1. Si grain boundary diffusion along the Σ9 (221)[1-10] symmetric tilt boundary in fcc Al: DFT (PBEsol) (remark: the same calculation in r2SCAN missed its lab check) diffusion activation energy along [1-10], including any defect formation 0.68 eV, diffusion activation energy along [11-4], including any defect formation 1.03 eV, activation energy in the easiest direction minus the bulk value -0.60 eV, activation enthalpy of s·δ·D<sub>gb</sub> relative to volume diffusion, lowest-energy direction -0.80 eV
2. W self-diffusion along the Σ17 (530)[001] symmetric tilt grain boundary in bcc W: DFT (r2SCAN) (remark: this method missed its lab check) diffusion activation energy along [001], including any defect formation 2.88 eV, diffusion activation energy along [3-50], including any defect formation 2.94 eV, activation energy in the easiest direction minus the bulk value -2.61 eV
3. hydrogen diffusion along the (11-22)[1-100] symmetric tilt grain boundary in hexagonal close-packed ruthenium: RPBE (remark: the same calculation in r2SCAN missed its lab check) diffusion activation energy along [1-100], including any defect formation 0.59 eV, diffusion activation energy along [11-2-3], including any defect formation 0.44 eV, activation energy in the easiest direction minus the bulk value -0.06 eV, activation enthalpy of s·δ·D<sub>gb</sub> relative to volume diffusion, lowest-energy direction -0.15 eV
4. Mo self-diffusion along the Σ13 (510)[001] symmetric tilt grain boundary in bcc Mo: DFT (PBEsol) (remark: the same calculation in r2SCAN missed its lab check; may depend on the cell's width) diffusion activation energy along [1-50], including any defect formation 3.64 eV, activation energy in the easiest direction minus the bulk value -2.31 eV
5. Mo self-diffusion along the coincidence interface of Mo(001) with TiN(001), periodic interface cell with 8:9 surface cells, 45° between the lattices, TiN strain -0.7% × -0.7%: DFT (r2SCAN) (remark: this method missed its lab check; an idealized interface) diffusion activation energy along [010], including any defect formation 2.13 eV, diffusion activation energy along [-100], including any defect formation 2.13 eV, activation energy in the easiest direction minus the bulk value -2.28 eV
6. Pt diffusion along the Σ5 (310)[001] symmetric tilt grain boundary in fcc Cu: DFT (PBEsol) (remark: the same calculation in r2SCAN missed its lab check) diffusion activation energy along [001], including any defect formation 1.41 eV, diffusion activation energy along [1-30], including any defect formation 1.55 eV, activation energy in the easiest direction minus the bulk value -1.01 eV, activation enthalpy of s·δ·D<sub>gb</sub> relative to volume diffusion, lowest-energy direction -1.39 eV
7. boundary self-diffusion in fcc Ag along the Σ5 (310)[001] STGB: DFT (r2SCAN) (remark: this method missed its lab check) diffusion activation energy along [001], including any defect formation 0.46 eV, diffusion activation energy along [1-30], including any defect formation 0.67 eV, activation energy in the easiest direction minus the bulk value -0.99 eV
8. volume diffusion of N in fcc Rh: RPBE (remark: the same calculation in r2SCAN missed its lab check) Q (formation + migration) 1.13 eV